Computed values

We ran HSE06 on a neutral In monovacancy (VIn) in FrInO2 [I-42d, no. 122] (pure-element reservoirs, 32-atom supercell) (remark: doubtful: it includes the strain energy of another functional's geometry) and found that its formation energy E_f is 8.38 eV.

We ran PET-MAD-S 1.6 (machine-learned potential) on a neutral Ga-on-Zr antisite defect (GaZr) in ZrNi4Ga [F-43m, no. 216] (pure-element reservoirs, 24-atom supercell) and found that its formation energy E_f is 2.09 eV.

When a neutral Ni monovacancy (VNi) (next to 4 Fe, 4 Ni, 2 Pd and 2 Pt) in Fe3Pt4PdNi4 [Pm, no. 6] (pure-element reservoirs, 24-atom supercell) is calculated with r2SCAN (remark: doubtful: it includes the strain energy of another functional's geometry), the formation energy E_f is 1.50 eV.

When a neutral Cu-on-Hf antisite defect (CuHf) in HfCuZn [P-6m2, no. 187] (pure-element reservoirs, 36-atom supercell) is calculated with PBEsol, the formation energy E_f is 1.23 eV.

We ran LDA on a neutral Ta monovacancy (VTa) in HfTaFe4 [F-43m, no. 216] (pure-element reservoirs, 24-atom supercell) (remark: doubtful: it includes the strain energy of another functional's geometry) and found that its formation energy E_f is 3.65 eV.

When a neutral Ru interstitial in Ru3Te8 [R-3] (33-atom cell, Ru-rich) is calculated with vdW-DF2 (remark: doubtful: it includes the strain energy of another functional's geometry), the formation energy E_f is -1.11 eV.

We ran PBEsol on a neutral native Ru interstitial (Ru_i) in Ba3LaRu2O9 [P63/mmc, no. 194] (pure-element reservoirs, 30-atom supercell) and found that its formation energy E_f is 3.24 eV.

When a neutral Ag-on-I antisite defect (AgI) in Ba2AgO6I [R-3, no. 148] (pure-element reservoirs, 40-atom supercell) is calculated with r²SCAN+D3(BJ)-ATM (remark: doubtful), the formation energy E_f is 4.69 eV.

We ran LDA on a neutral P-on-As antisite (site 2 of 2) in Ga4PAs3 [P-4m2] (32-atom cell, from the pure elements) (remark: doubtful: it includes the strain energy of another functional's geometry) and found that its formation energy E_f is -0.10 eV.

When a neutral Rb monovacancy (VRb) (12-fold site) in Rb5NaO2Te [P4/mmm, no. 123] (pure-element reservoirs, 36-atom supercell) is calculated with HSE06 (remark: doubtful: it includes the strain energy of another functional's geometry), the formation energy E_f is 2.12 eV.

We ran HSE06 on a neutral Ir vacancy in Hf2IrAl3 [R-3m] (24-atom cell, from the pure elements) (remark: doubtful: it includes the strain energy of another functional's geometry) and found that its formation energy E_f is 3.92 eV.

We ran LDA on a neutral Mo vacancy in Cu2MoSe4 [I-42m] (35-atom cell, from the pure elements) and found that its formation energy E_f is 3.17 eV.

When a neutral Sc-on-In antisite defect (ScIn) (12-fold site) in ScAuIn5 [P4/mmm, no. 123] (pure-element reservoirs, 28-atom supercell) is calculated with HSE06 (remark: doubtful: it includes the strain energy of another functional's geometry), the formation energy E_f is -1.28 eV.

When a neutral Pd-on-Al antisite defect (PdAl) in BaPd2Al [R-3m, no. 166] (pure-element reservoirs, 52-atom supercell) is calculated with HSE06 (remark: doubtful: it includes the strain energy of another functional's geometry), the formation energy E_f is 0.85 eV.

When neutral interstitial Cu (Cu_i) in galena (lead monosulfide) (supercell of 32 atoms, under lead-rich conditions) is calculated with r2SCAN, the formation energy E_f is 1.48 eV.

We ran MACE-MPA-0 (machine-learned potential) on a neutral B monovacancy (VB) in YFeB [P4/nmm, no. 129] (pure-element reservoirs, 24-atom supercell) and found that its formation energy E_f is 2.04 eV.